CuAgCa₂As₂ (space group P6̄m2); r2SCAN; lowest optical phonon frequency at Γ (imaginary shown as negative) 23.22 cm-1
Mg3ZnS2Te2 (space group Pmm2); PET-MAD-S 1.6 (machine-learned potential); lowest optical phonon frequency at Γ (imaginary shown as negative) 44.98 cm-1